Simulation summary

Calculations on O atom transfer from adsorbed CO2 to the Al-terminated Al3Ti(110) surface, leaving CO* with RPBE//rev-vdW-DF2 (remark: not checked against measurements) yield a reaction energy relative to isolated adsorbed species, without coadsorbate interactions of -1.48 eV.
Calculations on I loss from SiI3N(CH3)2* to give SiI2N(CH3)2* and I* on Si-terminated C49-TiSi2(021) (a axis shortest, b axis longest) with rev-vdW-DF2 (remark: not checked against measurements) yield a reaction energy relative to isolated adsorbed species, without coadsorbate interactions of -1.66 eV.
With r²SCAN+rVV10, we obtain for the etch step *AlCl + *Cl → AlCl2(g) (the Al is an adatom, and takes Cl from the terrace) on RuAl(110) with 6.0 Cl per square nanometre adsorbed on its terrace (1.00 nm² surface cell) (remark: not checked against measurements; its electronic state is in doubt; r2SCAN+rVV10's magnetism here may be an artefact; the open-shell product is less sure) a ΔE_rxn including desorption of the products of 3.98 eV and an E_des(product) of 3.80 eV.
With optB88-vdW//rev-vdW-DF2, we obtain for the reaction H2* → 2 H* on Ni/Si-terminated NiSi(111) precovered with 10.4 Si per nm² (surface cell area 1.16 nm²) (remark: not checked against measurements) a reaction energy relative to isolated adsorbed species, without coadsorbate interactions of -1.27 eV.
With optB88-vdW//rev-vdW-DF2, we obtain for the surface reaction Al(CH3)3(ads) + RuCl2(CO)3(ads) → Al(CH3)3Cl(ads) + RuCl(CO)3(ads) on Ru(0001) (remark: this method puts whole depositions too far uphill; a bond is so stretched that an adsorbate may be little more than its pieces) a reaction energy relative to isolated adsorbed species, without coadsorbate interactions of -1.05 eV.
Calculations on the CH3CH2CH2* → CH3CH2CH* + H* step on the Ni-terminated δ-Ni2Si(100) slab (axes b < a < c) with RPBE//rev-vdW-DF2 (remark: not checked against measurements) yield a reaction energy relative to isolated adsorbed species, without coadsorbate interactions of 0.40 eV.
With r²SCAN+rVV10//rev-vdW-DF2, we obtain for the surface reaction CH2NH_ads → CH2_ads + NH_ads at the Al/Rh-terminated (110) surface of RhAl (remark: not checked against measurements) a reaction energy relative to isolated adsorbed species, without coadsorbate interactions of -0.11 eV.
Calculations on CH3C(CH3)N(ads) → CH3C(CH2)N(ads) + H(ads) on the W(110) surface with optB88-vdW//rev-vdW-DF2 (remark: not checked against measurements) yield a reaction energy relative to isolated adsorbed species, without coadsorbate interactions of -0.58 eV.
Calculations on the reaction chd* → cyclo[CH2CHCHCHCHCH]* + H* on Si-terminated Mo5Si3(110) (chd: 1,3-cyclohexadiene) with RPBE//rev-vdW-DF2 (remark: not checked against measurements) yield a reaction energy relative to isolated adsorbed species, without coadsorbate interactions of 0.30 eV.
With optB88-vdW//rev-vdW-DF2, we obtain for the reaction Hf(HN(CH3)2)(N(CH3)2)N* → Hf(N(CH3)2)N* + HN(CH3)2* on Hf/N-terminated HfN(100) (remark: this method puts whole depositions too far uphill; the program warned about an electronic state) a reaction energy relative to isolated adsorbed species, without coadsorbate interactions of 0.22 eV.
Calculations on the reaction MoCl5 → MoCl4* + Cl* at a full inhibitor layer of acetic acid (bound by AcOH → C2H3O2* + ½ H2; 6.8 per nm²) on Co (0001), bare (1.47 nm² supercell) with rev-vdW-DF2//r²SCAN+rVV10 (remark: not checked against measurements; a product has no bond to the surface, and might desorb; the inhibitors move aside, over an unknown barrier) yield a final-state energy with products adsorbed, relative to reactants at infinite separation of -0.50 eV.
With rev-vdW-DF2//r²SCAN+rVV10, we obtain for the etch step *MoOCl3 + *Cl → MoOCl4(g) (the Mo is an adatom, and takes Cl from the terrace) on Mo(110) with a terrace Cl coverage of 5.4 nm⁻² (1.12 nm² surface cell) (remark: not checked against measurements) a ΔE_rxn including desorption of the products of 5.63 eV, an energy of reaction forming the adsorbed product, lowest-energy structure found of 0.26 eV and an energy to desorb the gaseous product from its lowest-energy adsorbed form found of 5.36 eV.
With r²SCAN+rVV10//rev-vdW-DF2, we obtain for the surface reaction CHCHC_ads → CHC_ads + CH_ads over Ir(211) (remark: not checked against measurements) a reaction energy relative to isolated adsorbed species, without coadsorbate interactions of -0.22 eV.
With rev-vdW-DF2//r²SCAN+rVV10, we obtain for the etch step (*Ge)SiCl3 → *GeCl + SiCl2(g) (SiCl2 leaving; once the site has reacted with 2 Cl2; Ge in place of three of the site's Si neighbours) on Si(100)-(2×1), with one Cl on each dimer atom (1.18 nm² cell) (remark: r2SCAN+rVV10 missed its lab check on desorption; includes the strain of a crowded layer) a ΔE_rxn including desorption of the products of 1.02 eV.
With optB88-vdW//rev-vdW-DF2, we obtain for the reaction SiF* + H* → HF* + Si* on Si-terminated tetragonal WSi2(112) (remark: not checked against measurements; the surface itself rearranges) a reaction energy relative to isolated adsorbed species, without coadsorbate interactions of 1.50 eV.
Calculations on the reaction Hf-O + HCl → Hf-Cl + H-O of one molecule with one Hf-O bond in amorphous HfO2 (at one 2.21 Å bond picked for a low transition state, with the attacked Hf bonded to 7 O, and the leaving O to 3 Hf at angles of 93° and 122° to the bond) with r²SCAN+rVV10 (remark: this method missed its lab check on reaction energies; a learned potential made the glass; other bonds change too; the search is unsure in glasses with a metal; the molecule falls apart with no barrier; the attacked bond doesn't fully break; includes a lasting rearrangement of the glass) yield an energy of the product minus that of the free molecule plus the empty glass of 0.64 eV.
With r²SCAN on r²SCAN+rVV10 geometries, we obtain for the reaction Si-N + HF → Si-F + H-N of one molecule with one Si-N bond in a-SiN:H ([H] = 20 at.%, cell composition Si44N62H26) (at one 1.86 Å bond selected for low product energy, attacked Si coordinated by 4 N, leaving N by 3 Si, Si–N–Si angles of 120° and 128° to the breaking bond) (remark: the same calculation in r2SCAN+rVV10 missed its lab check on reaction energies; the glass is a bond-switching model) an energy of the product minus that of the free molecule plus the empty glass of -1.83 eV.
With r²SCAN+rVV10, we obtain for the reaction Hf(OtBu)4 → C16H35HfO4* + H* (by C-H scission; Hf(OtBu)4 = tetrakis(tert-butoxo)hafnium) on Cu (111), bare (1.48 nm² supercell) (remark: not checked against measurements) a reaction energy to the adsorbed products relative to the separated reactants (annealed surface) of -1.03 eV.
Calculations on the reaction O-H* + MoCp2H2 → O-MoH2(C5H5)* + CpH (MoCp2H2 = bis(cyclopentadienyl)dihydridomolybdenum) on H/O/TiN(111) with a full O layer on the next-layer N sites and an H:O ratio of 1:3, H sitting on O (0.93 nm² supercell) with optB88-vdW//r²SCAN+rVV10 (remark: not checked against measurements; the gaseous product is hardly bound there) yield a final-state energy with products adsorbed, relative to reactants at infinite separation of 0.53 eV.
With RPBE//rev-vdW-DF2, we obtain for the reaction Co(tmeda)Cl2* + Si* → Co(tmeda)Cl* + SiCl* on Si-terminated CoSi2(111) (tmeda: tetramethylethylenediamine) (remark: this method puts whole depositions too far uphill) a reaction energy relative to isolated adsorbed species, without coadsorbate interactions of -0.86 eV.
With optB88-vdW//rev-vdW-DF2, we obtain for the reaction Al(C2H5)2(Cp)* → Al(C2H5)(Cp)* + C2H5* on Al-terminated γ-TiAl(110) (remark: this method puts whole depositions too far uphill) a reaction energy relative to isolated adsorbed species, without coadsorbate interactions of -0.21 eV.
Calculations on the reaction Si-OH + H2 → Si-H + H2O of one molecule with one Si-OH bond in amorphous Si36O75H6 cell representing SiO2 with one OH per six silicon atoms (local geometry of one site picked for a low-energy final state: 1.6 Å bond from the attacked Si (4 O ligands) to the leaving O (bound to 1 H and 1 Si, 118° apart)) with r²SCAN on r²SCAN+rVV10 geometries (remark: the same calculation in r2SCAN+rVV10 missed its lab check on reaction energies; the glass is a bond-switching model) yield an overall reaction energy from the separated molecule and glass to the reacted glass and gaseous by-product (negative if exothermic) of 0.93 eV.
Calculations on the reaction CF3C(O)CC(CF3)O* → CC(CF3)O* + CF3CO* on Rh(111) with rev-vdW-DF2 (remark: not checked against measurements) yield a reaction energy relative to isolated adsorbed species, without coadsorbate interactions of -0.26 eV.
With r²SCAN+rVV10//rev-vdW-DF2, we obtain for the surface reaction SiHN(C(CH3)(NCH3))(CH3)(ads) → SiN(C(CH3)(NCH3))(CH3)(ads) + H(ads) on RuSi(110) (CsCl structure type, Ru/Si termination) (remark: not checked against measurements) a reaction energy relative to isolated adsorbed species, without coadsorbate interactions of 0.35 eV.